Formula & Symmetry & Method & Volume per atom [Å³/atom] \\
\hline
Y$_{3}$Mg$_{3}$RhIrCu & #174 & r2SCAN & 21 \\
ZnMn3O(PO4)3 & P21/m & r²SCAN+U & 12 \\